HSE06 ΔSCF on r²SCAN+rVV10 geometries run on Si(100)-(2×1) with two F atoms per dimer, one at each end, surface Si atom (bonded to F and 2 Si, and to F of the adsorbate; 1.4 Å below the adsorbate-free surface's top heavy atom; one of 2 alike) beside reacted F2 (split into 2 × F (on Si)), surface coverage 0.85 nm⁻² (remark: other products may be lower) finished: Si 2p3/2 XPS peak position on a binding-energy scale zeroed at the adsorbate-free surface's vacuum level and calibrated with one measured line = 107.91 eV, silicon 2p3/2 core-electron binding energy shift (ΔCEBE) from the same level in the substrate = 2.19 eV
HSE06 ΔSCF on r²SCAN+rVV10 geometries run on dried amorphous SiO2, with strained, exposed Si and 1.4 free OH per nm², surface Si atom (bonded to 4 O, and to O of the adsorbate; 1.5 Å below the adsorbate-free surface's top heavy atom) beside intact adsorbed EtOH, coverage 0.69 per nm² (remark: its lab check passed, but had no case like this; one small patch, and a learned potential made the glass; the surface is metastable, as it has a lower form) finished: Si 2p3/2 XPS peak position on a binding-energy scale zeroed at the adsorbate-free surface's vacuum level and calibrated with one measured line = 109.66 eV, silicon 2p3/2 core-electron binding energy shift (ΔCEBE) from the same level in the substrate = 0.81 eV